Computed values

## a single Ir adatom at an A step (with a square microfacet), with Bi in every second site of its edge, of Ir(111)
RPBE results
remark: the same calculation in r2SCAN+rVV10 missed its lab check on barriers; the adatom is metastable, as it's lower once it enters or rearranges the surface; it may sink or react before it hops; the added element's arrangement is assumed
terrace hopping barrier, upper terrace: 0.339 eV
hopping activation energy along the base of the step: 0.800 eV